Calculated properties

compound & symmetry & case & functional & remark & result \\
\hline
FeRuNi2 & Fm-3m & - & GGA-PBE & not the ground state; doubtful & density of states within about 0.2 eV of the Fermi level 1.493 states/eV per atom; mean Fermi velocity 1.852 10⁵ m/s; spin polarisation near the Fermi level -0.16 %; largest spin moment on one atom 2.732 μB \\
Li3Cu4NbO8 & C2/m & -2.4% uniaxial strain along [001] & GGA-PBEsol & - & net magnetic moment 0.13 μB per atom \\
orthorhombic ordered Ge0.4Si0.6 & Imm2 & - & GGA-PBEsol & doubtful: the gap is so narrow that the bands may be inverted & hole mass (harmonic mean over directions) 0.172 m_e \\
YScGaN3 & P3m1 & on the lattice of YScInN3 & GW (G0W0 from PBE) & - & calculated band gap 1.68 eV \\